W (wolfram) (space group Im-3m, cubic), periodically ordered alloy containing 1 Be_W per 16 W lattice sites, neutral W15Be cell of symmetry Pm-3m, in tension along [100], other stresses relaxed
functional: PBEsol
remark: not checked against measurements; earlier instabilities weren't tested
tensile σ<sub>ideal</sub> (first true-stress peak): 25.1 GPa
nominal tensile strain at the stress maximum: 12.5 %
Δσ<sub>ideal</sub>/σ<sub>ideal</sub>(pure host): -16.0 %

cubic SiC (carborundum) (space group F-43m, cubic), under a constant hydrostatic tension of 2 GPa, in tension along [100], other stresses relaxed, stress and strain counted from the hydrostatic state
functional: HSE06 on r2SCAN geometries
remark: not checked against measurements
ideal tensile strength estimated at the r2SCAN peak strain: 103.1 GPa

hexagonal AlCTi<sub>2</sub> (space group P6<sub>3</sub>/mmc, hexagonal), MAX-phase structure, in tension along [2-1-10], other stresses relaxed
functional: PBEsol
remark: the same calculation in r2SCAN missed its lab check
tensile σ<sub>ideal</sub> (first true-stress peak): 31.9 GPa

fcc Cu Σ5(310)[001] STGB (Sc on a host site at the boundary), one Sc atom per 0.20 nm² of boundary, pulled along its normal at 0 K with the lateral lattice held, 40-site bicrystal 3.6 Å across at its narrowest with boundaries 12 Å apart
functional: r2SCAN
remark: not checked against measurements; usually a few % past an instability
maximum normal stress in a first-principles tensile test: 18.7 GPa

Ru (space group P63/mmc), ordered alloy with Be on 1 of 16 Ru sites, neutral Ru15Be cell of symmetry P-6m2, in tension along [0001], other stresses relaxed
functional: RPBE
remark: not checked against measurements; earlier instabilities weren't tested; the pure host has one before its peak
tensile σ<sub>ideal</sub> (first true-stress peak): 30.1 GPa
nominal tensile strain at the stress maximum: 12.5 %
Δσ<sub>ideal</sub>/σ<sub>ideal</sub>(pure host): -24.3 %

cubic GaN (gallium mononitride) (space group F-43m, cubic), in tension along [110], other stresses relaxed
functional: PBEsol
remark: the same calculation in r2SCAN missed its lab check
tensile σ<sub>ideal</sub> (first true-stress peak): 32.6 GPa

cubic AlMo<sub>3</sub> (space group Pm-3n, cubic), Cr3Si-type structure, in tension along [111], other stresses relaxed
functional: PBEsol
remark: the same calculation in r2SCAN missed its lab check
tensile σ<sub>ideal</sub> (first true-stress peak): 33.8 GPa

hexagonal VSi<sub>2</sub> (vanadium disilicide) (space group P6<sub>2</sub>22, hexagonal), C40 structure, in tension along [10-10], other stresses relaxed
functional: r2SCAN
remark: this method missed its lab check
tensile σ<sub>ideal</sub> (first true-stress peak): 26.7 GPa
ratio of theoretical strength to Young's modulus (σ<sub>th</sub>/E): 0.070

cubic ZrN (zirconium(III) nitride) (space group Fm-3m, cubic), in tension along [111], other stresses relaxed
functional: PBEsol
remark: the same calculation in r2SCAN missed its lab check; in r2SCAN an instability sets in before the peak
tensile σ<sub>ideal</sub> (first true-stress peak): 93.3 GPa

Ni3Si (space group Pm-3m), L12 structure, in tension along [100], other stresses relaxed
functional: RPBE
remark: the same calculation in r2SCAN missed its lab check; in r2SCAN an instability sets in before the peak
tensile σ<sub>ideal</sub> (first true-stress peak): 35.7 GPa

cubic InAs (indium monoarsenide) (space group F-43m, cubic), under a constant hydrostatic tension of 2 GPa, in tension along [100], other stresses relaxed, stress and strain counted from the hydrostatic state
functional: PBEsol
remark: not checked against measurements
tensile σ<sub>ideal</sub> (first true-stress peak): 12.3 GPa
nominal tensile strain at the stress maximum: 32.5 %

InP (space group F-43m), ordered alloy with S on 1 of 8 P sites, neutral In8P7S cell of symmetry F-43m, in tension along [111], other stresses relaxed
functional: HSE06 on r2SCAN geometries
remark: not checked against measurements; a rough estimate, from a coarse k-mesh; earlier instabilities weren't tested
ideal tensile strength estimated at the r2SCAN peak strain: 9.28 GPa

tetragonal SnO<sub>2</sub> (tin(IV) oxide) (space group P4<sub>2</sub>/mnm, tetragonal), rutile-type structure, in tension along [001], other stresses relaxed
functional: PBEsol
remark: the same calculation in r2SCAN missed its lab check; in r2SCAN an instability sets in before the peak
tensile σ<sub>ideal</sub> (first true-stress peak): 33.4 GPa

hexagonal ZnS (zinc monosulfide) (space group P6<sub>3</sub>mc, hexagonal), wurtzite structure, in tension along [2-1-10], other stresses relaxed
functional: PBEsol
remark: the same calculation in r2SCAN missed its lab check
tensile σ<sub>ideal</sub> (first true-stress peak): 11.5 GPa

tetragonal SnO (tin(II) oxide) (space group P4/nmm, tetragonal), litharge structure, in tension along [001], other stresses relaxed
functional: optB88-vdW
remark: the same calculation in r2SCAN+rVV10 missed its lab check
tensile σ<sub>ideal</sub> (first true-stress peak): 1.62 GPa

Ge (space group Fd-3m), ordered alloy with Be on 1 of 16 Ge sites, neutral Ge15Be cell of symmetry R3m, in tension along [111], other stresses relaxed
functional: r2SCAN
remark: not checked against measurements; earlier instabilities weren't tested
tensile σ<sub>ideal</sub> (first true-stress peak): 15.8 GPa
nominal tensile strain at the stress maximum: 21.1 %
Δσ<sub>ideal</sub>/σ<sub>ideal</sub>(pure host): 8.7 %